hydroxyl-covered monoclinic HfO₂(-111) with OH densities of 2.3 nm⁻² (terminal) and 2.3 nm⁻² (bridging), C atom (in C4H12N2Sn; bonded to 3 H and N; one of 4 alike) of the adsorbed product of the step O-H* + O-Sn(NMe2)3* → (O)2Sn(NMe2)2* + HNMe2 (earlier: Sn(NMe2)4 binds at O-H and loses NMe2 as HNMe2), adsorbed at an areal density of 0.76/nm² by r2SCAN ΔSCF on r2SCAN+rVV10 geometries (remark: its lab check passed, but had no case like this; the product may have lower forms) => C 1s core ionization energy (relative to the vacuum level of the surface with no adsorbate, calibrated using one experimental peak) 290.57 eV
the gas-phase oxidative addition Ir(C2H4)(acac) + CH4 → IrH(C2H4)(acac)(CH3), acac: acetylacetonate by transition-state theory with Eckart tunneling on ωB97M-V//ωB97X-D3(BJ) (remark: this method missed its lab check on rates; in ωB97M-V at 300 °C it's limited by collisions, so only an upper bound; overstated, as the saddle lies below the reactants; may be far slower at low pressure) => log₁₀ of the second-order rate constant (cm³ molecule⁻¹ s⁻¹) in the infinite-pressure limit at 100 °C -9.2, log₁₀ of the second-order rate constant (cm³ molecule⁻¹ s⁻¹) in the infinite-pressure limit at 200 °C -9.2, log₁₀ of the second-order rate constant (cm³ molecule⁻¹ s⁻¹) in the infinite-pressure limit at 300 °C -9.2, log₁₀ of the second-order rate constant (cm³ molecule⁻¹ s⁻¹) in the infinite-pressure limit at 400 °C -9.1
rhodium (Fm-3m), C-O interstitial pair, 108 atoms in the defect-free supercell by r2SCAN meta-GGA => C–O distance in the lowest-energy configuration found 4.15 Å
non-crystalline In–Ga–Zn oxide with [In]:[Ga]:[Zn] = 2:1:2, O atom (bonded to 2 Ga and 1 Zn at 1.84 to 1.98 Å), quenched structure 7, no defects by LAK on r2SCAN geometries (remark: such values missed their lab check; a learned potential made the glass) => ¹⁷O quadrupole coupling C_Q (eQV_zz/h) 3.73 MHz
titanium carbide (Fm-3m), vacancy-mediated migration of scandium, substitutional on the Ti site, paired with V_Ti by r2SCAN meta-GGA => Bader charge of Sc in the lowest-energy configuration 1.65 e, local magnetic moment on Sc in the most stable configuration 0 μB, ΔV_rel (ground state) 2.6 Å^3, shortest Sc–C interatomic distance in the most stable configuration 2.21 Å
surface reaction SiH₄(a) → SiH₃(a) + H(a) on the Si termination of TaSi₂(10-12) in the presence of 11.8 preadsorbed Si atoms per nm², cell cross-section 1.53 nm^2 by rev-vdW-DF2 (remark: this method missed its lab check on clean surfaces' barriers) => transition-state energy relative to the adsorbed reactant 0.55 eV, reverse reaction barrier with respect to separately adsorbed products 1.64 eV, apparent activation energy relative to the gas-phase reactant 0.23 eV
the aqueous cleavage of the Si-C bond of Si(OH)-CH2 at a corner of the cage Si4(CH2)6, whose other corners bear H (a cluster model of SiC) by acid hydrolysis with H3O⁺, 3 further explicit waters, etchant at 1 mol/L, dissociative path by PBE0-D3(BJ)/SMD//B3LYP-D4 (remark: this method missed its lab check; probably too high, as the hydronium must stay beside the bond) => ΔG_RC relative to isolated reactants (T = 25 °C) 23.0 kJ mol⁻¹, Gibbs energy of the first transition state relative to the separated reactants (Si-C breaks and 3 H transfers, 25 °C) 150.7 kJ/mol, intermediate-state free energy ΔG measured from the separate reactants at 25 °C (bond ruptured, nothing bound in its place) 68.4 kJ mol⁻¹, product-complex free energy at 25 °C, referenced to the free reactants -34.9 kJ mol⁻¹
clean AlN(11-20) surface, reaction CBr4(g) → CBr3* + Br* (dissociative adsorption; CBr3 goes to the N atom and Br to the Al atom) at two bonded surface atoms (bare Al and bare N), slab area 1.07 nm² per cell by RPBE//r2SCAN+rVV10 (remark: not checked against measurements) => energy of adsorption of the unreacted species (exothermic taken as negative) 0.08 eV, reaction energy relative to the separated reactants -1.75 eV
interstitial O in amorphous In-Ga-Zn-O with an In:Ga:Zn atomic ratio of 1:2:1, charge -2, as an oxide ion, with O bonded to Ga at 2.02 Å, Zn at 2.05 Å, In at 2.08 Å, In at 2.43 Å by r2SCAN meta-GGA (remark: a learned potential made the glass) => largest harmonic vibrational wavenumber with only the defect atoms free to move 538 1/cm, Bader effective charge of that O -1.29 e
elementary step SiCl₃OCH(CH₂N(CH₃)₂)(CH₃)* → Cl* + SiCl₂OCH(CH₂N(CH₃)₂)(CH₃)* on Ni/Si-terminated NiSi(010), axis setting b < a < c by harmonic transition-state theory on rev-vdW-DF2 (remark: this method missed its lab check on barriers; the surface itself rearranges; it probably has a faster way to split; DFT didn't follow the whole path) => decadic logarithm of the forward rate coefficient in s⁻¹ at 200 °C 5.5, decadic logarithm of the forward rate coefficient in s⁻¹ at 300 °C 6.7, decadic logarithm of the forward rate coefficient in s⁻¹ at 400 °C 7.5, log10 of the reverse reaction rate per site in s⁻¹ at unit coverages and 300 °C -4.8, base-10 logarithm of the reactive sticking coefficient at 300 °C -0.5
unmodified nickel (111), ordered monolayer of the phosphonic acid C7H9O3P (R-PO(OH)2 → RPO3H* + ½ H2, R = benzyl), molecules packed at 3.21 per nm², 1 to a cell by rev-vdW-DF2 (remark: not checked against measurements; uncertain by about 0.2 μB) => change in slab spin moment due to the molecular overlayer (ferromagnetic state) 0.2 μB per molecule
β-Ga2O3 (C2/m), F on O's site next to a vacancy of Ga, charge 0, spin 1, on the Ga site with 4 O at a mean 1.84 Å and the O site with 3 Ga at a mean 1.91 Å, about C1 symmetry, nucleus: F with 2 Ga at 1.95 to 1.97 Å, part of the defect, 7.39 Å from the atom with the most spin by DD-PBE0 on HSE06 geometries => a_iso(¹⁹F) -0.08 MHz, anisotropic ¹⁹F hyperfine constant b (A∥ = a + 2b) 1.21 MHz, spin density integrated over the atom's Voronoi cell 0.001 electrons
Si(100)-(2×1), with one H on each dimer atom, then modified (H replaced by I: 6.8 per nm²), recoil ejection of SiI from the surface, kick along the outward normal to the group SiI as a whole, which has 3 Si-Si bonds to the surface and whose Si lies 2.45 Å below the highest atom, 1.18 nm² cell at 0 K by r2SCAN meta-GGA (remark: this method missed its lab check on differences between elements' cohesive energies) => unrelaxed removal energy of neutral SiI (all atoms fixed) 5.94 eV
amorphous GaZnO_x (Ga/Zn = 1/5), Ga atom (neighbours O at 1.80, 1.85, 1.88 and 1.90 Å; nearest metal Zn at 3.07 Å; 2.41 Å from the defect) at interstitial H (charge +1; as a hydroxyl; nearest metals Ga at 2.4 Å, Zn at 2.4 Å, Zn at 2.5 Å, Ga at 2.6 Å and Zn at 2.7 Å) by r2SCAN ΔSCF (remark: not checked against measurements; a learned potential made the glass; without the cell's charged background, about 0.2 eV higher per unit of positive charge) => gallium 2p core-level binding energy minus its mean value in the film without defects 0.35 eV
ordered Mg₀.₅Zn₀.₅Se (P-4m2), Cr_Mg center, ordered alloy by r2SCAN+rVV10 => local magnetic moment on the Cr atom in charge state 0, within its PAW sphere 3.36 μB, local magnetic moment on the Cr atom in charge state -1, within its PAW sphere 3.74 μB
attack of OH⁻, accompanied by N(CH₃)₄⁺, that cleaves the Si–Ge bond of SiH₃-GeH₃ (a molecular model of SiGe) in water, associative reaction path, 1 M etchant as a preformed complex, 3 added explicit waters by B3LYP-D4/C-PCM (remark: this method missed its lab check; ωB97M-V's barriers for Ge and SiGe are far above those from measured etch rates) => Gibbs free energy at 25 °C of the upper point relative to the lower point (points taken from the ωB97M-V barrier) 56.4 kJ mol⁻¹
amorphous In-Ga-Zn oxide (In:Ga:Zn = 5:1:3), O atom (bonded to 3 In and 1 Zn; 3.73 Å from the defect) at interstitial H (charge -1; as H on metal; nearest metals Zn at 1.7 Å, In at 1.9 Å, Zn at 2.6 Å, In at 3.2 Å and In at 3.3 Å) by LAK on r2SCAN geometries (remark: such values missed their lab check; a learned potential made the glass; usually not the lowest form at this charge; includes a lasting rearrangement of the glass; the sign means little, as η is near 1) => ¹⁷O quadrupole coupling C_Q (eQV_zz/h) -2.64 MHz
gas-phase dissociative ionization e⁻ + AsMe2(OSiMe3) → AsMe(OSiMe3) + CH3⁺ + 2 e⁻ by CCSD(T)//ωB97X-D3(BJ) (remark: not checked against measurements) => 0 K thermochemical threshold energy 12.54 eV
amorphous InZnO_x (In/Zn = 1/5), O atom (bonded to 4 Zn; 3.31 Å from the defect) at interstitial H (charge -1; as H on metal; nearest metals In at 1.8 Å, Zn at 1.8 Å, Zn at 2.8 Å, Zn at 2.9 Å and Zn at 3.0 Å) by HSE06 on r2SCAN geometries (remark: such values missed their lab check; a learned potential made the glass; usually not the lowest form at this charge; the sign means little, as η is near 1) => ¹⁷O quadrupole coupling C_Q (eQV_zz/h) 1.69 MHz
iridium adatom on molybdenum (100) by DFT (PBEsol) (remark: the same calculation in r2SCAN+rVV10 missed its lab check on barriers) => minimum activation energy for surface diffusion by hopping 1.423 eV, energy barrier for the exchange mechanism with a surface atom 1.030 eV
added fluorine atom in amorphous Cu₅₀Ta₅₀, not ZPE-corrected, mean across cells by RPBE on rescaled r2SCAN geometries (remark: not checked against measurements; for H in metallic glasses such barriers are mostly above the measured ones; a learned potential made the glass) => activation energy of permeability (per atom, from F₂ gas) -0.60 eV, diffusion barrier 1.36 eV
ferroelectric lithium tantalate (R3c), Ni_Li center by r2SCAN with HSE06 band edges (remark: less sure for a partly filled d or f shell; the host's gap is unsure; this method missed its lab check) => (+/-) level relative to the valence band maximum 4.69 eV, (+/-) level's depth below the conduction band minimum 0.74 eV
zinc-blende ZnSe (F-43m), Al_Zn center, charge +1, defect conc. 1E20 cm-3, w/o free-carrier scattering by PBEsol (partly with r2SCAN force constants) + T-matrix and Boltzmann transport (remark: the same calculation in r2SCAN missed its lab check on dopants that give free carriers; the defect's scattering is probably a little low) => mode-averaged phonon-defect scattering rate at 0.5 THz with only the interatomic force constants (IFCs) perturbed 0.0052 ns⁻¹, mode-averaged phonon-defect scattering rate at 1 THz with only the interatomic force constants (IFCs) perturbed 0.099 ns⁻¹, mode-averaged phonon-defect scattering rate at 1.5 THz with only the interatomic force constants (IFCs) perturbed 2.0 ns⁻¹, mode-averaged phonon-defect scattering rate at 2 THz with only the interatomic force constants (IFCs) perturbed 21 ns⁻¹, mode-averaged phonon-defect scattering rate at 3 THz with only the interatomic force constants (IFCs) perturbed 30 ns⁻¹
monoclinic zirconia, N_O center, O site with 3 Zr ligands, mean bond length 2.09 Å, net spin moment 1 μB when the charge is 0 and 0 μB when it is -1, metastable geometry at charge -1 by DD-r2SCAN (remark: one charge is never the lowest (negative U); such values missed their lab check) => 0 K emission peak width (FWHM) for capture of a CBM electron by the 0 charge state 0.57 eV
gas-phase dissociative ionization e⁻ + ScCp2(SiH3) → ScCp(SiH3) + Cp⁺ + 2 e⁻ by PBE0-D3(BJ)//ωB97X-D3(BJ) (remark: not checked against measurements) => 0 K thermochemical threshold energy 12.62 eV
reaction TaH(NH2)Cp2* → Ta(NH2)Cp2* + H* on N-terminated ε-TaN(10-11) by rev-vdW-DF2 => length of the breaking Ta-H bond in the transition state 2.27 Å, TS imaginary mode frequency with a frozen slab (absolute value) 642 1/cm, Bader charge on the adsorbate in the transition state (net) -0.76 e, ZPE(TS) − ZPE(reactant state) -0.04 eV
Zr₂Al₂O₇ glass, one triplet O2 molecule, most stable location in one simulation box, center-to-nearest-atom distance in undisturbed glass: 0.97 Å, shortest contact: O···Al 2.00 Å by rev-vdW-DF2 on r2SCAN+rVV10 geometries (remark: not checked against measurements; a learned potential made the glass; bonds of the glass change; the search can miss sites where the gas takes an electron or reacts) => solution energy (relative to the free gas, negative if bound) 1.72 eV
reaction AlH(CH₃)₂* → AlH(CH₃)* + CH₃* on Al/Rh-terminated RhAl(110) precovered with 5.9 Cl per nm², cell cross-section 1.01 nm^2 by RPBE//rev-vdW-DF2 (remark: a bond is so stretched that an adsorbate may be little more than its pieces; the layer rearranges into a higher form than its reference, and a lower one may exist; it may split as it lands; no saddle, and the path may rise further) => top of the proposed energy profile, referenced to the adsorbed reactant 0.41 eV
amorphous In-Zn oxide (In:Zn = 1:2), Zn atom (bonded to 4 O; to 5 O without the defect; 2.42 Å from the defect) at an O vacancy (charge 0; the missing O was bonded to 3 In and 2 Zn; nearest metals Zn at 1.6 Å, In at 1.9 Å, In at 2.4 Å, Zn at 2.4 Å and In at 2.7 Å) by HSE06 on r2SCAN geometries (remark: such values missed their lab check; a learned potential made the glass; includes a lasting rearrangement of the glass) => ⁶⁷Zn quadrupolar coupling constant C_Q 18.1 MHz
a 2-atom Pd cluster on bare GaAs(110), lowest form found, unreacted with the surface by DFT (PBEsol) (remark: the same calculation in r2SCAN+rVV10 missed its lab check; an atom lies within the surface) => energy released per atom when isolated adatoms aggregate into the cluster (positive if exothermic) -0.08 eV, E_detach (one atom to an isolated adatom) -0.16 eV, formation energy per atom with respect to bulk metal 0.36 eV, binding energy per atom relative to free atoms (positive = bound) 4.08 eV
reaction Al(C2H5)3* → Al(C2H5)2* + C2H5* on Al-terminated RuAl(100) precovered with 2.5 (EtCp) per nm², cell cross-section 1.61 nm^2 by rev-vdW-DF2 (remark: this method missed its lab check on clean surfaces' barriers; the barrier may be far too high, as the path may not begin at the reactant's lowest pose; the layer rearranges into a higher form than its reference, and a lower one may exist; the search may have missed a lower arrangement of the layer; no saddle, and the path may rise further) => top of the proposed energy profile, referenced to the adsorbed reactant 0.99 eV
6-layer MoS₂ stacked AbA BcB AbA CaC BcB CaC from bottom to top, stacking written from the bottom layer up, anion sites capitalized by DFT-LDA (remark: not checked against measurements) => theoretical VBM–CBM gap 0.70 eV